First-principles data

Crystal & Theory & Remark & E$_{a}$ from the adsorbed reactant [eV] \\
\hline
reaction Ta(N(CH3)2)4(NH2)* → Ta(N(CH3)2)4(NH)* + H* on N-terminated ε-TaN(10-11) & optB88-vdW//rev-vdW-DF2 & the same calculation in rev-vdW-DF2 missed its lab check & 0.68 \\
the reaction CH2OH* → HCHO* + H* on Si-terminated Mo3Si(110) & RPBE//rev-vdW-DF2 & - & 0.85 \\